First-principles data

compound & system & method & remark & result \\
\hline
InGaZnO4 with an amorphous structure & Ga atom (bonded to 4 O; 2.55 Å from the defect) at interstitial H (charge -1; as a hydroxyl; nearest metals Ga at 2.6 Å, Ga at 2.7 Å, In at 2.9 Å, Ga at 3.0 Å and Ga at 3.4 Å) & r²SCAN & such values missed their lab check; a learned potential made the glass; metals trap two of the electrons, and in HSE06 such forms are almost never as stable as charge +1; includes a lasting rearrangement of the glass; the sign means little, as η is near 1 & C_Q (e²qQ/h) of ⁷¹Ga 24.6 MHz; EFG tensor asymmetry 0.90 \\
amorphous ternary oxide containing gallium and zinc in a mole ratio of 2 to 1 & Ga atom (bonded to 4 O at 1.81 to 1.87 Å) (the 3rd highest in coupling of 3 such), defect-free, quenched sample 3 & r²SCAN & such values missed their lab check; a learned potential made the glass & C_Q (e²qQ/h) of ⁷¹Ga -14.5 MHz; EFG tensor asymmetry 0.31 \\
a-InGaZnO (In:Ga:Zn = 5:1:6) & Ga atom (neighbours O at 1.84, 2.01, 2.04 and 2.07 Å; H at 1.68 Å; nearest metal Zn at 2.80 Å; 1.68 Å from the defect) at an O vacancy holding two H (charge +2; as one H on metal and a hydroxyl; the missing O was bonded to 2 In and 1 Ga; nearest metals Ga at 1.8 Å, In at 2.3 Å, In at 2.4 Å, Zn at 3.4 Å and Zn at 3.7 Å) & LAK on r²SCAN geometries & such values missed their lab check; a learned potential made the glass & C_Q (e²qQ/h) of ⁷¹Ga -26.6 MHz; EFG tensor asymmetry 0.64 \\
amorphous ternary oxide containing indium and gallium in a mole ratio of 1 to 5 & Ga atom (bonded to 5 O at 1.84 to 2.09 Å), defect-free, quenched sample 4 & HSE06 on r²SCAN geometries & such values missed their lab check; a learned potential made the glass & C_Q (e²qQ/h) of ⁷¹Ga 12.7 MHz \\
a-InGaZnO (In:Ga:Zn = 3:2:1) & Ga atom (bonded to 4 O; 2.79 Å from the defect) at interstitial H (charge +1; as a hydroxyl; nearest metals Ga at 2.4 Å, Zn at 2.7 Å, In at 2.7 Å, Ga at 2.8 Å and In at 3.2 Å) & HSE06 on r²SCAN geometries & such values missed their lab check; a learned potential made the glass & C_Q (e²qQ/h) of ⁷¹Ga 9.3 MHz \\
a-InGaZnO (In:Ga:Zn = 1:3:2) & Ga atom (bonded to 4 O; 3.30 Å from the defect) at an O vacancy (charge +2; the missing O was bonded to 3 Ga; nearest metals Ga at 1.9 Å, Ga at 2.1 Å, Ga at 2.4 Å, Ga at 3.3 Å and Ga at 3.3 Å) & HSE06 on r²SCAN geometries & such values missed their lab check; a learned potential made the glass; includes a lasting rearrangement of the glass; the sign means little, as η is near 1 & C_Q (e²qQ/h) of ⁷¹Ga -22.5 MHz \\
a-InGaZnO (In:Ga:Zn = 2:3:1) & Ga atom (bonded to 4 O; 3.89 Å from the defect) at an O vacancy holding one H (charge +1; as H on metal; the missing O was bonded to 2 In and 1 Ga; nearest metals Ga at 1.9 Å, In at 1.9 Å, In at 2.5 Å, Ga at 2.9 Å and Zn at 3.0 Å) & r²SCAN & such values missed their lab check; a learned potential made the glass & C_Q (e²qQ/h) of ⁷¹Ga -10.2 MHz; EFG tensor asymmetry 0.46 \\
amorphous ternary oxide containing gallium and zinc in a mole ratio of 1 to 1 & Ga atom (bonded to 4 O; 3.67 Å from the defect) at an O vacancy holding two H (charge 0; as two H on metals; the missing O was bonded to 2 Ga and 1 Zn; nearest metals Ga at 1.7 Å, Ga at 2.9 Å, Ga at 3.1 Å, Zn at 3.6 Å and Ga at 3.7 Å) & r²SCAN & such values missed their lab check; a learned potential made the glass; includes a lasting rearrangement of the glass & C_Q (e²qQ/h) of ⁷¹Ga -8.9 MHz; EFG tensor asymmetry 0.49 \\
amorphous ternary oxide containing gallium and zinc in a mole ratio of 5 to 1 & Ga atom (bonded to 4 O; 3.89 Å from the defect) at an O vacancy holding one H (charge +1; as H on metal; the missing O was bonded to 3 Ga; nearest metals Ga at 1.7 Å, Ga at 2.7 Å, Ga at 2.8 Å, Ga at 3.1 Å and Ga at 3.4 Å) & HSE06 on r²SCAN geometries & such values missed their lab check; a learned potential made the glass & C_Q (e²qQ/h) of ⁷¹Ga -18.4 MHz \\
amorphous ternary oxide containing indium and gallium in a mole ratio of 2 to 1 & Ga atom (bonded to 4 O; 3.43 Å from the defect) at interstitial H (charge +1; as a hydroxyl; nearest metals Ga at 2.4 Å, Ga at 2.4 Å, Ga at 2.4 Å, In at 2.8 Å and In at 2.9 Å) & r²SCAN & such values missed their lab check; a learned potential made the glass & C_Q (e²qQ/h) of ⁷¹Ga 14.7 MHz; EFG tensor asymmetry 0.81 \\
amorphous In-Ga oxide (In:Ga = 1:2) & Ga atom (bonded to 4 O; 3.87 Å from the defect) at interstitial H (charge -1; as H on metal; nearest metals Ga at 1.6 Å, Ga at 2.0 Å, Ga at 2.9 Å, Ga at 3.0 Å and In at 3.1 Å) & r²SCAN & such values missed their lab check; a learned potential made the glass; usually not the lowest form at this charge & C_Q (e²qQ/h) of ⁷¹Ga -4.4 MHz; EFG tensor asymmetry 0.66 \\
Ga2O3 with an amorphous structure & Ga atom (bonded to 5 O at 1.87 to 2.34 Å), defect-free, quenched sample 5 & r²SCAN & such values missed their lab check; a learned potential made the glass & C_Q (e²qQ/h) of ⁷¹Ga 14.3 MHz; EFG tensor asymmetry 0.30 \\
amorphous ternary oxide containing gallium and zinc in a mole ratio of 1 to 2 & Ga atom (bonded to 4 O at 1.82 to 1.92 Å) (the higher in coupling of 2 such), defect-free, quenched sample 6 & HSE06 on r²SCAN geometries & such values missed their lab check; a learned potential made the glass & C_Q (e²qQ/h) of ⁷¹Ga 15.5 MHz \\
amorphous In-Ga-Zn oxide (In:Ga:Zn = 1:4:1) & Ga atom (bonded to 5 O; to 4 O without the defect; 3.86 Å from the defect) at an O vacancy holding one H (charge -1; as H on metal; the missing O was bonded to 3 Ga; nearest metals Ga at 1.5 Å, Ga at 2.1 Å, Ga at 2.4 Å, Ga at 3.7 Å and Ga at 3.8 Å) & HSE06 on r²SCAN geometries & such values missed their lab check; a learned potential made the glass; metals trap two of the electrons, and in HSE06 such forms are almost never as stable as charge +1; the sign means little, as η is near 1 & C_Q (e²qQ/h) of ⁷¹Ga -17.6 MHz \\
amorphous ternary oxide containing gallium and zinc in a mole ratio of 1 to 5 & Ga atom (bonded to 4 O; 3.96 Å from the defect) at interstitial H (charge +1; as a hydroxyl; nearest metals Zn at 2.5 Å, Zn at 2.5 Å, Zn at 2.6 Å, Zn at 2.8 Å and Zn at 2.9 Å) & LAK on r²SCAN geometries & such values missed their lab check; a learned potential made the glass; includes a lasting rearrangement of the glass & C_Q (e²qQ/h) of ⁷¹Ga 18.3 MHz \\
amorphous In-Ga-Zn oxide (In:Ga:Zn = 1:1:2) & Ga atom (bonded to 4 O; 3.29 Å from the defect) at an O vacancy holding one H (charge -1; as H on metal; the missing O was bonded to 1 Ga and 2 Zn; nearest metals Zn at 1.6 Å, Ga at 1.7 Å, Zn at 2.1 Å, Zn at 3.2 Å and Ga at 3.3 Å) & HSE06 on r²SCAN geometries & such values missed their lab check; a learned potential made the glass; it may ionize in a larger cell; metals trap two of the electrons, and in HSE06 such forms are almost never as stable as charge +1 & C_Q (e²qQ/h) of ⁷¹Ga -18.6 MHz \\
amorphous In-Ga-Zn oxide (In:Ga:Zn = 5:1:3) & Ga atom (bonded to 4 O; 2.30 Å from the defect) at interstitial H (charge +1; as a hydroxyl; nearest metals Ga at 2.3 Å, In at 2.5 Å, Ga at 2.8 Å, In at 2.9 Å and Zn at 3.0 Å) & HSE06 on r²SCAN geometries & such values missed their lab check; a learned potential made the glass; includes a lasting rearrangement of the glass & C_Q (e²qQ/h) of ⁷¹Ga 23.2 MHz \\
amorphous ternary oxide containing indium and gallium in a mole ratio of 1 to 1 & Ga atom (with a share of the trapped electrons; neighbours O at 1.83, 1.85 and 1.94 Å; nearest metal In at 2.57 Å; 1.59 Å from the defect) at an O vacancy (charge 0; the missing O was bonded to 1 In and 2 Ga; nearest metals In at 1.3 Å, Ga at 1.6 Å, In at 3.5 Å, Ga at 3.5 Å and Ga at 3.5 Å) & LAK on r²SCAN geometries & such values missed their lab check; a learned potential made the glass; includes a lasting rearrangement of the glass & C_Q (e²qQ/h) of ⁷¹Ga 19.3 MHz; EFG tensor asymmetry 0.74 \\
a-InGaZnO (In:Ga:Zn = 4:1:1) & Ga atom (bonded to 4 O; 2.87 Å from the defect) at interstitial H (charge -1; as a hydroxyl; nearest metals In at 2.6 Å, In at 2.7 Å, In at 2.7 Å, In at 2.7 Å and In at 2.7 Å) & LAK on r²SCAN geometries & such values missed their lab check; a learned potential made the glass; the structure isn't a minimum in HSE06; it may ionize in a larger cell; metals trap two of the electrons, and in HSE06 such forms are almost never as stable as charge +1 & C_Q (e²qQ/h) of ⁷¹Ga 8.9 MHz \\